With rev-vdW-DF2, we obtain for the reaction Sc(cyclo[C(CH2)CHCHCHCH])* → Sc* + cyclo[C(CH2)CHCHCHCH]* on Al/Sc-terminated Al3Sc(111) (remark: this method puts whole depositions too far uphill) a reaction energy (each species adsorbed separately) of 1.16 eV.
Calculations on the surface reaction CH₂C(O)NC(ads) + O(ads) → CHC(O)NC(ads) + OH(ads) on Ru(101̄5) with optB88-vdW//rev-vdW-DF2 (remark: not checked against measurements) yield a reaction energy (each species adsorbed separately) of 0.71 eV.
With optB88-vdW//rev-vdW-DF2, we obtain for the reaction MoCp2* + O* → Mo(Cp)* + cyclo[CH(O)CHCHCHCH]* on Mo(111) (remark: this method puts whole depositions too far uphill) a reaction energy (each species adsorbed separately) of 0.69 eV.
Calculations on the reaction SiMe3(NHSiMe3) → hmds* + H* (by N-H scission, opening one of the surface's Si-O bonds; SiMe3(NHSiMe3) = hexamethyldisilazane) on methylated amorphous SiO₂ with 2.8 Si-CH₃/nm² and 1.4 OH/nm² (model of SiOCH) (supercell area of 1.45 nm²) with optB88-vdW//r2SCAN+rVV10 (remark: not checked against measurements; one patch of a glass that a learned potential made; the slab may have a lower form) yield a reaction energy (from the separated reactants to the adsorbed products) of 0.78 eV.